At the r²SCAN+rVV10 level, the reaction O-HfBr3* + H2S → O-HfBr2(SH)* + HBr (co-reactant's ligand exchange; following O-H* + HfBr4 → O-HfBr3* + HBr; the grafted Hf is bonded to one O and one OH of the surface) on α-cristobalite SiO2(101) with 4.9 single silanols per nm² (1.63 nm² cell) shows a q_Bader of the reacting Hf atom at the TS of 2.45 e, a q_Bader of the reacting Br atom at the TS of -0.44 e, a q_Bader of the reacting S atom at the TS of -0.42 e and a q_Bader of the reacting H atom at the TS of 0.26 e. At the RPBE level, O_i at the asymmetric 31° (5̄ 3̄ 4)/(3̄ 2 1) GB in θ-CuAl₂ (stability rank 63 (of 88 sites, from the most stable down) by ML interatomic potential, 0.91 solute atoms per nm² of area) (remark: not checked against measurements) shows a ΔE_seg relative to the lowest-energy bulk site in CuAl₂ (negative values favor segregation) of 1.06 eV.